First-principles data

DFT-PBE predicts that InB3Al2N6 (P3m1, #156) has an electron effective mass of 0.82 mₑ.